Simulation summary

When Ag2 Ca1 Ga2 (100) [P4/nmm, no. 129] (slab thickness = 6.4 Å) is calculated with hybrid DFT (HSE06), the electron work function is 3.6 eV.
We ran HISS on Au4 In2 Sb1 Sn1 (100) [I4/mmm, no. 139] (slab thickness = 11.2 Å) (remark: doubtful: it includes the strain energy of another functional's geometry) and found that its surface energy per unit area is 0.4 J m⁻².